When InBN2 in P3m1, No. 156 is calculated with PW91, the hole mass (harmonic mean over directions) is 0.345 m_e. We ran r2SCAN+D3(BJ) on Sn3GeS8 in P2/m, No. 10 (remark: doubtful) and found that its hole mass (harmonic mean over directions) is 1.329 m_e. We ran GGA-PBE on GaAl5As5P in Pm, No. 6 and found that its hole mass (harmonic mean over directions) is 0.352 m_e and its energy of mixing from GaAl5As6 and GaAl5P6 in the Pmm2 structure is 1.804 meV/atom. When Hf3TiO8 in Immm, No. 71 is calculated with r2SCAN+rVV10, the hole mass (harmonic mean over directions) is 1.955 m_e. We ran PBE+SOC on CsTlSnF6 in P3m1, No. 156 (remark: doubtful) and found that its hole mass (harmonic mean over directions) is 2.977 m_e. When Zr2SO3 in Pmn2_1, No. 31 is calculated with r²SCAN, the hole mass (harmonic mean over directions) is 1.281 m_e. When Hf3SeS5 in P31m, No. 157 is calculated with GGA-PBE, the hole mass (harmonic mean over directions) is 0.585 m_e. When Ag2GeS3 in Cmc21 is calculated with GGA-PBE, the hole mass (harmonic mean over directions) is 0.885 m_e.